Computed values

r2SCAN run on hexagonal La2O3 (P-3m1), Ba on La's site finished: distance from the Ba atom to its nearest neighbour, O (charge +1) = 2.54 Å, displacement of the Ba atom from the lattice site (charge +1) = 0.23 Å, distance from the Ba atom to its nearest neighbour, O (charge -1) = 2.55 Å, displacement of the Ba atom from the lattice site (charge -1) = 0.10 Å
HSE06 run on ordered Hf₀.₅Zr₀.₅O₂ (P2₁), Ba(Zr) center, atomically ordered alloy (remark: this charge state isn't settled) finished: distance from the Ba atom to its nearest neighbour, O (charge +4) = 2.45 Å, displacement of the Ba atom from the lattice site (charge +4) = 0.46 Å, distance from the Ba atom to its nearest neighbour, O (charge +2) = 2.43 Å, displacement of the Ba atom from the lattice site (charge +2) = 0.44 Å, distance from the Ba atom to its nearest neighbour, O (charge 0) = 2.45 Å, displacement of the Ba atom from the lattice site (charge 0) = 0.46 Å